Computed values

1. Co3 Ti1, (0001) film, thickness ≈ 8 Å: PBEsol+DMFT maximum PM-phase persistent d-shell moment 0.574 μ_B, largest instantaneous d-shell magnetic moment 1.627 μ_B, quasiparticle mass enhancement 1.788
2. ScRhAu2 (I4/mmm), Hf substituting for Sc, 1 in 9: PBEsol+DMFT maximum PM-phase persistent d-shell moment 0.047 μ_B, largest instantaneous d-shell magnetic moment 1.138 μ_B
3. Co1 S4 Ti2 (1 0 0) surface (C2/m, monoclinic), t<sub>film</sub> = 5.5 Å: PBEsol+DMFT maximum PM-phase persistent d-shell moment 0.435 μ_B, largest instantaneous d-shell magnetic moment 1.600 μ_B, quasiparticle mass enhancement 1.393
4. ScMnGe (I4/mmm): PBEsol+DMFT maximum PM-phase persistent d-shell moment 2.014 μ_B, largest instantaneous d-shell magnetic moment 2.692 μ_B
5. Mn2 Si1 W1 (Cmmm, orthorhombic): PBEsol+DMFT maximum PM-phase persistent d-shell moment 0.137 μ_B, largest instantaneous d-shell magnetic moment 1.809 μ_B, quasiparticle mass enhancement 1.255
6. Cr1 Fe1 Pd5 Pt1 (Amm2, orthorhombic): PBEsol+DMFT maximum PM-phase persistent d-shell moment 4.062 μ_B, largest instantaneous d-shell magnetic moment 4.198 μ_B
7. As1 Mn1 Ru2 (Fm-3m, cubic), Ru-site Au, 1 in every 16 substituted: PBEsol+DMFT maximum PM-phase persistent d-shell moment 3.626 μ_B, largest instantaneous d-shell magnetic moment 3.766 μ_B
8. chalcopyrite magnesium germanium arsenide, Mg-site Ti, 1 in every 8 substituted: PBEsol+DMFT maximum PM-phase persistent d-shell moment 1.846 μ_B, largest instantaneous d-shell magnetic moment 2.157 μ_B
9. Fe1 Ni1 Se4 (0 0 1) surface (P2<sub>1</sub>/c, monoclinic), t<sub>film</sub> = 11.5 Å: PBEsol+DMFT maximum PM-phase persistent d-shell moment 0.671 μ_B, largest instantaneous d-shell magnetic moment 1.811 μ_B, quasiparticle mass enhancement 1.556
10. Ca3RhZn3 (P-1), Ga substituting for Zn (3-fold site), 1 in 12: PBEsol+DMFT maximum PM-phase persistent d-shell moment 0.034 μ_B, largest instantaneous d-shell magnetic moment 0.962 μ_B
11. Fe2 Ru2 V3 (0001) surface (R-3m, rhombohedral), t<sub>film</sub> = 5.9 Å: PBEsol+DMFT maximum PM-phase persistent d-shell moment 1.721 μ_B, largest instantaneous d-shell magnetic moment 2.358 μ_B, quasiparticle mass enhancement 2.980
12. Al4 Co1 Ir1 Ni2 (R-3m, rhombohedral), Ir-site Ru, 1 in every 4 substituted: PBEsol+DMFT maximum PM-phase persistent d-shell moment 0.422 μ_B, largest instantaneous d-shell magnetic moment 1.355 μ_B
13. Heusler MnRu2Ga (Fm-3m), Pb substituting for Ga, 1 in 8: PBEsol+DMFT (remark: not the ground state) maximum PM-phase persistent d-shell moment 3.013 μ_B, largest instantaneous d-shell magnetic moment 3.304 μ_B
14. Co4 Cu1 Pt5 (P4/mmm, tetragonal), Co-site Fe (site 2 of 2), doped with 12.5% iron: PBEsol+DMFT maximum PM-phase persistent d-shell moment 2.785 μ_B, largest instantaneous d-shell magnetic moment 2.965 μ_B
15. Li1 Os1 Sn1 V1 (F-43m, cubic): PBEsol+DMFT maximum PM-phase persistent d-shell moment 0.061 μ_B, largest instantaneous d-shell magnetic moment 1.845 μ_B
16. MnFeGe (Pnma): PBEsol+DMFT maximum PM-phase persistent d-shell moment 2.937 μ_B, largest instantaneous d-shell magnetic moment 3.223 μ_B
17. CoSi4 (I4/mmm), Zn substituting for Co, 1 in 5: PBEsol+DMFT maximum PM-phase persistent d-shell moment 0.089 μ_B, largest instantaneous d-shell magnetic moment 1.292 μ_B
18. Ca1 N1 Rh1 Si1 (P4/nmm, tetragonal): PBEsol+DMFT maximum PM-phase persistent d-shell moment 0.015 μ_B, largest instantaneous d-shell magnetic moment 1.061 μ_B, quasiparticle mass enhancement 1.034
19. Ni3GeSe4 (I-42m): PBEsol+DMFT maximum PM-phase persistent d-shell moment 0.301 μ_B, largest instantaneous d-shell magnetic moment 1.058 μ_B, quasiparticle mass enhancement 1.891
20. Cr2 N5 Ti1 Zr2 (R3m, rhombohedral): PBEsol+DMFT (remark: not the ground state) maximum PM-phase persistent d-shell moment 1.905 μ_B, largest instantaneous d-shell magnetic moment 2.446 μ_B
21. ordered HfNbSe<sub>0.5</sub>S<sub>1.5</sub>Te<sub>2</sub> (P1, triclinic): PBEsol+DMFT maximum PM-phase persistent d-shell moment 0.279 μ_B, largest instantaneous d-shell magnetic moment 1.743 μ_B, quasiparticle mass enhancement 1.149
22. Li1 Nb1 O6 Sc2 (R3, rhombohedral), Li-site Co, 1 in every 4 substituted: PBEsol+DMFT maximum PM-phase persistent d-shell moment 1.925 μ_B, largest instantaneous d-shell magnetic moment 1.963 μ_B
23. Ba2FeNbO6 (P4/mmm): PBEsol+DMFT (remark: not the ground state) maximum PM-phase persistent d-shell moment 4.576 μ_B, largest instantaneous d-shell magnetic moment 4.622 μ_B
24. As1 Rh1 Zr1 (F-43m, cubic): PBEsol+DMFT maximum PM-phase persistent d-shell moment 0.023 μ_B, largest instantaneous d-shell magnetic moment 1.192 μ_B
25. Ca3 Ga3 Ge2 Mn1 (10-10) surface (P-62m, hexagonal), t<sub>film</sub> = 12.0 Å: PBEsol+DMFT maximum PM-phase persistent d-shell moment 3.384 μ_B, largest instantaneous d-shell magnetic moment 3.533 μ_B
26. CoNi (C2/m), (001) surface, 11.3 Å film: PBEsol+DMFT maximum PM-phase persistent d-shell moment 1.363 μ_B, largest instantaneous d-shell magnetic moment 1.782 μ_B, quasiparticle mass enhancement 2.866
27. germanium disulfide (Fdd2, orthorhombic), Ge-site Co (site 1 of 2), 1 in every 12 substituted: PBEsol+DMFT maximum PM-phase persistent d-shell moment 1.284 μ_B, largest instantaneous d-shell magnetic moment 1.791 μ_B
28. F6 Hg1 Mn1 (C2/m, monoclinic): PBEsol+DMFT maximum PM-phase persistent d-shell moment 2.960 μ_B, largest instantaneous d-shell magnetic moment 3.112 μ_B
29. LaCoIn5 (P4/mmm): PBEsol+DMFT maximum PM-phase persistent d-shell moment 0.165 μ_B, largest instantaneous d-shell magnetic moment 1.414 μ_B
30. NiCr2O4 (I41/amd): PBEsol+DMFT maximum PM-phase persistent d-shell moment 2.887 μ_B, largest instantaneous d-shell magnetic moment 3.040 μ_B
31. Cr1 Rh2 (I4/mmm, tetragonal): PBEsol+DMFT maximum PM-phase persistent d-shell moment 0.569 μ_B, largest instantaneous d-shell magnetic moment 2.162 μ_B, quasiparticle mass enhancement 1.393
32. diiron silicide (P4/mmm, tetragonal), Fe-site Co (next to 12 Fe and 2 Si), 1 in every 16 substituted: PBEsol+DMFT maximum PM-phase persistent d-shell moment 2.231 μ_B, largest instantaneous d-shell magnetic moment 2.558 μ_B